Calculated properties

| compound | case | functional | remark | result |
|---|---|---|---|---|
| AlN in non-crystalline form | reaction Al-N + NH3 → Al-NH2 + H-N of one molecule with one Al-N bond, at one 1.86 Å bond picked for a low product, with the attacked Al bonded to 4 N, and the leaving N to 4 Al at angles of 94°, 101° and 139° to the bond, in the product | r2SCAN+rVV10 | a learned potential made the glass; other bonds change too; the attacked bond doesn't fully break | attacked-Al Bader charge 2.43 e; QTAIM charge of the leaving N atom -2.03 e; Bader effective charge of the N atom originating from the molecule -1.63 e; partial charge (Bader) on the transferred H 0.35 e |
| MgAl2O4 in non-crystalline form | reaction Al-O + H2O → Al-OH + H-O of one molecule with one Al-O bond, at one 1.75 Å bond picked for a low product, with the attacked Al bonded to 4 O, and the leaving O to 2 Al and 1 Mg at angles of 96° and 132° to the bond, in the product | r2SCAN+rVV10 | a learned potential made the glass; other bonds change too; the molecule falls apart with no barrier; the attacked bond doesn't fully break | attacked-Al Bader charge 2.49 e; QTAIM charge of the leaving O atom -1.52 e; Bader effective charge of the O atom originating from the molecule -1.50 e; partial charge (Bader) on the transferred H 0.65 e |
| Al2O3 in non-crystalline form | reaction Al-O + H2S → Al-SH + H-O of one molecule with one Al-O bond, reaction product for a single bond of length 1.77 Å selected for low TS energy, target Al bound to 4 O, departing O bound to 3 Al at 91° and 138° from the bond | r2SCAN+rVV10 | a learned potential made the glass; other bonds change too; the attacked bond doesn't fully break | attacked-Al Bader charge 2.49 e; QTAIM charge of the leaving O atom -1.53 e; Bader effective charge of the S atom originating from the molecule -1.03 e; partial charge (Bader) on the transferred H 0.63 e |
| Al2SiO5 in non-crystalline form | reaction Al-O + HF → Al-F + H-O of one molecule with one Al-O bond, at one 1.72 Å bond picked for a low transition state, with the attacked Al bonded to 4 O, and the leaving O to 1 Si and 1 Al at an angle of 121° to the bond, before the molecule comes | r2SCAN+rVV10 | a learned potential made the glass | attacked-Al Bader charge 2.49 e; QTAIM charge of the leaving O atom -1.62 e |
| Zr2Al2O7 in non-crystalline form | reaction Al-O + NH3 → Al-NH2 + H-O of one molecule with one Al-O bond, at one 1.83 Å bond picked for a low transition state, with the attacked Al bonded to 5 O, and the leaving O to 2 Al and 1 Zr at angles of 111° and 127° to the bond, with the molecule beside it, before it reacts | r2SCAN+rVV10 | a learned potential made the glass | attacked-Al Bader charge 2.51 e; QTAIM charge of the leaving O atom -1.52 e; Bader effective charge of the N atom originating from the molecule -1.41 e; partial charge (Bader) on the transferred H 0.44 e |
| HfAl2O5 in non-crystalline form | reaction Al-O + NH3 → Al-NH2 + H-O of one molecule with one Al-O bond, final state of the reaction at one typical site: 1.82 Å bond, attacked Al with 5 O neighbors, leaving O with 3 Al neighbors, angles to the bond 98° and 132° | r2SCAN+rVV10 | a learned potential made the glass; other bonds change too; the attacked bond doesn't fully break | attacked-Al Bader charge 2.50 e; QTAIM charge of the leaving O atom -1.51 e; Bader effective charge of the N atom originating from the molecule -1.48 e; partial charge (Bader) on the transferred H 0.64 e |
| Al3O3N in non-crystalline form | reaction Al-N + H2O → Al-OH + H-N of one molecule with one Al-N bond, at one 1.87 Å bond picked for a low transition state, with the attacked Al bonded to 3 O and 1 N, and the leaving N to 4 Al at angles of 87°, 116° and 129° to the bond, in the product | r2SCAN+rVV10 | a learned potential made the glass; other bonds change too; the attacked bond doesn't fully break | attacked-Al Bader charge 2.48 e; QTAIM charge of the leaving N atom -2.00 e; Bader effective charge of the O atom originating from the molecule -1.48 e; partial charge (Bader) on the transferred H 0.38 e |